Simulation summary

Ga3AlN3Sb [R3m] was studied in PBEsol, where its minimum optical phonon frequency ω_min at the Γ point (imaginary modes negative) equals 30.09 cm⁻¹.
Within MS1, NiAuSb [F-43m, no. 216] is found to have a ΔE_f of -0.16 eV per atom.
SnNiP [F-43m, no. 216] was studied in LDA (remark: without LO-TO splitting), where its highest Γ-point phonon frequency equals 197 cm⁻¹.
Y2InSbO7 [Ama2] (on the lattice of Y2InBiO7) was studied in PBEsol, where its theoretical minimum direct band gap equals 2.520 eV. Experiment gives unstrained Y2InSbO7 (pyrochlore, Fd-3m) an optical gap of 2.62 eV.
KCsAsF6 [P3m1, no. 156] was studied in PBEsol, where its theoretical band gap equals 0.00 eV.
GaSc2N3 [I4/mmm, no. 139] (under biaxial strain of -1% in the (001) plane) was studied in r²SCAN, where its strain energy equals 3.013 meV per atom and its avg. in-plane stress (+ = tension) equals -4.060 GPa.
layered lithium cobalt oxide [R-3m, no. 166] (+1.2% uniaxial strain parallel to [1-100]) was studied in SCAN0, where its theoretical band gap equals 5.76 eV.
Within PBEsol, Ga3BN2P2 [P3m1] is found to have a cell volume per atom of 13.5 Å^3/atom.
Within HISS+SOC, TiCa6S8 [Fm-3m, no. 225] is found to have a theoretical minimum direct band gap of 2.996 eV.
Within r²SCAN, CuAgTa2 [P4mm, no. 99] is found to have an average DOS within approximately ±0.2 eV of the Fermi level of 0.843 states/eV per atom, a ⟨v_F⟩ of 3.876 10⁵ m/s, a direction-averaged Drude plasma frequency of 5.246 eV, an intraband plasma frequency ω_p (E ∥ ab) of 5.837 eV, a c-axis unscreened plasma energy of 3.797 eV and a ⟨ρλ⟩ (orientational average) of 8.537 10⁻¹⁶ Ω m².
Within BEEF-vdW, Co2NiAl [P4/mmm] (at 6 GPa) is found to have a minimum optical phonon frequency ω_min at the Γ point (imaginary modes negative) of 189.8 cm⁻¹.
AgV [Pmma, no. 51] was studied in PBEsol, where its Hill-averaged Poisson ratio equals 0.376, its polycrystalline P-wave velocity equals 4.973 km s⁻¹, its transverse elastic wave velocity in the polycrystal equals 2.217 km s⁻¹ and its Debye characteristic temperature from elastic data equals 303.5 K.